First-principles data

LDA on rescaled PBEsol geometries predicts that the solute Co on the (111) surface of cubic Pt (#225) (Co dopant occupying a surface Pt lattice site in the middle of the terrace, one dopant per 8.3 Å step length, non-reconstructed (332) vicinal slab, 12.8 Å terraces, close-packed B-step with a triangular microfacet) has a magnetic moment of Co of 1.9 μB.